{"compound": "pristine W(110)", "system": "surface W atom (bonded to H and 10 W; level with the adsorbate-free surface's top heavy atom; one of 2 alike) beside reacted PH3 (split into HP (on W) and 2 × H (on W)), 0.88 nm⁻² coverage", "method": "RPBE ΔSCF on r²SCAN+rVV10 geometries", "remark": "its lab check passed, but had no case like this; other products may be lower", "core-level W 4f7/2 binding energy (from the Fermi level, calibrated to one measured line) [eV]": 31.21, "core-level W 4f7/2 binding-energy shift (relative to the substrate's own line) [eV]": -0.18}